Calculated properties

Compound, System, Functional, Remark, Molecular adsorption energy (negative if bound) [eV]
clean a-HfO2 surface, "bis(cyclopentadienyl)ruthenium adsorbed, simulation cell cross-section 1.19 nm²", rev-vdW-DF2//r²SCAN+rVV10, this method missed its lab check on desorption; one patch of a glass that a learned potential made, -0.96
bare TiN(100) surface, "Co(CO)3(NO) adsorbed, simulation cell cross-section 1.16 nm²", r²SCAN+rVV10, not checked against measurements; its electronic state is in doubt; the adsorbed molecule has a nearly broken bond, -2.66